Simulation summary

At the r2SCAN+rVV10 level, Li4SmY3Te8 (R-3m) shows a splitting of the top two valence bands of 0.00 eV. According to r²SCAN, CoIn2La6N (P-1) has a plasma frequency ωp of 1.63 eV, a root mean square (RMS) electron velocity on the Fermi surface of 2.36 ×10⁵ m/s, a product of electrical resistivity ρ and carrier mean free path λ of 46.8 ×10⁻¹⁶ Ω m², a minimum plasma energy ħω_p of 1.46 eV, a ħω_p (max) of 1.73 eV and a resistivity × MFP along the best axis of 42.1 ×10⁻¹⁶ Ω m². According to r2SCAN+rVV10, C40H34N4 (P-1) has a splitting of the top two valence bands of 0.48 eV. According to r²SCAN, Ga4GeMg2 (I4/mmm) has an unscreened Drude ħω_p of 4.84 eV, a lowest of the three principal unscreened plasma energies of 2.90 eV, a lowest bulk plasmon energy of 13.99 eV, a plasmonic quality factor −ε1/ε2 at 633 nm of 0.06, a solar absorptance of an opaque sample of 33 % and a luminous transmittance T_lum for a 10 nm thin film of 10 %. At the r²SCAN level, Ge3Mg2Y2 (C2/m) shows an ε2^inter(0.5 eV) of 29, an ε2^inter(0.75 eV) of 18, an ε2^inter(1 eV) of 16, an ε2^inter(1.25 eV) of 17, an ε2^inter(1.5 eV) of 15 and an ε2^inter(2 eV) of 17. At the r²SCAN level, In3Ir2Nb3 (P-62m) shows a V/N of 18.3 A^3/atom. According to r²SCAN, In4LaRh2Y (Amm2) has an unscreened Drude ħω_p of 3.67 eV, a lowest of the three principal unscreened plasma energies of 3.48 eV, a lowest bulk plasmon energy of 12.49 eV, a solar absorptance of an opaque sample of 45 %, a luminous transmittance T_lum for a 10 nm thin film of 25 % and a hyperbolic spectral bandwidth Δ(ħω) of 0.00 eV. At the r²SCAN level, AlCu3 (R-3m) shows a DOS at EF of 0.27 per eV per atom. At the r²SCAN level, C6Mn20W3 (R-3m) shows a C11 of 273 GPa, a C12 of 47.4 GPa, a C13 of 85.3 GPa, a C33 of 316 GPa, a C44 of 90.0 GPa and a C14 of 15.0 GPa. According to r²SCAN, MgSO3 (magnesium sulfite) (P21/c) has a formation enthalpy of -1.99 eV/atom. Measurements on MgSO3 (phase not stated) find a formation enthalpy of -241 kcal/mol (298 K). At the r²SCAN level, IrRh2V3 (Cmmm) shows a theoretical Eg of 0.00 eV. At the r²SCAN level, Fe9Hf2Y (R-3m) shows a modulus of elasticity in shear of 84.2 GPa, a tensile modulus of 212 GPa, a transverse contraction ratio of 0.26, a density of 9.08 g cm⁻³, a bulk modulus of 147 GPa and a universal elastic anisotropy index of 0.09. At the r²SCAN level, Ti2Al (Pnma) shows a main component Vzz of the EFG tensor at Al of 1.71 ×10²¹ V/m², a η of the EFG at Al of 0.96, an Al quadrupolar coupling constant CQ (absolute value) of 6.06 MHz and a highest zero-field quadrupole resonance frequency of the Al nuclei of 1.61 MHz. According to HSE, La3BiO4Br4 (Pmm2) has a theoretical min. direct gap of 4.64 eV, a theoretical band gap with SOC of 3.81 eV and a theoretical min. direct gap (incl. SOC) of 3.98 eV. According to r²SCAN, SnZr5 (P-62m) has a DOS at EF of 1.10 per eV per atom. According to r²SCAN, Pt2CuAg (R-3m) has a 5d-projected electron count per Pt site in the occupied bands of 9.1, a mean energy of the filled platinum 5d states measured from the Fermi level of -3.15 eV, a 3d-projected electron count per Cu site in the occupied bands of 9.8, a mean energy of the filled copper 3d states measured from the Fermi level of -2.23 eV, a 4d-projected electron count per Ag site in the occupied bands of 9.9 and a mean energy of the filled silver 4d states measured from the Fermi level of -4.63 eV.